Simulation summary

r2SCAN run on SrLaCuS3 (#63) finished: longest La–neighbour distance in the first coordination sphere = 2.887 Å
r2SCAN run on LaGaAsBi (#20), under 1.5 GPa finished: longest La–neighbour distance in the first coordination sphere = 3.478 Å, ΔV/V_0 = -2.209 %
r2SCAN run on La4IrRh3Au2 (#8), uniaxial strain ∥ [100]: +0.75% finished: longest La–neighbour distance in the first coordination sphere = 3.483 Å, average Poisson strain = -0.264 %
HSE06 run on LaScO2Se (#63), uniaxial strain ∥ [100]: +2.4% finished: longest La–neighbour distance in the first coordination sphere = 2.411 Å, average Poisson strain = -0.551 %
r2SCAN run on La8Cu2Ag (C2/m), -2.4% biaxial strain in the (010) plane finished: longest La–neighbour distance in the first coordination sphere = 3.828 Å, strain along the (010) plane normal = 2.260 %
r2SCAN run on La4CuO7 (#12), under 10 GPa finished: longest La–neighbour distance in the first coordination sphere = 2.752 Å, ΔV/V_0 = -6.628 %
r2SCAN run on La3Pd2Ge4 (#12), uniaxial strain ∥ [010]: -0.5% finished: longest La–neighbour distance in the first coordination sphere = 3.375 Å, average Poisson strain = 0.201 %
HSE06 run on La7YO12 (#6), biaxial ε_∥ = +1.6%, (001) plane finished: longest La–neighbour distance in the first coordination sphere = 2.805 Å, strain along the (001) plane normal = -1.091 %
r2SCAN run on La2CoAg (#11), uniaxial strain ∥ [010]: +0.75% finished: longest La–neighbour distance in the first coordination sphere = 2.992 Å
HSE06 run on Ba2LaRuO6 (#2) finished: longest La–neighbour distance in the first coordination sphere = 2.352 Å
PBEsol run on LaCe2In2 (Imm2) finished: longest La–neighbour distance in the first coordination sphere = 3.846 Å
r2SCAN run on Ca3LaSe4 (#65), uniaxial strain ∥ [010]: -1.5% finished: longest La–neighbour distance in the first coordination sphere = 3.037 Å, average Poisson strain = 0.206 %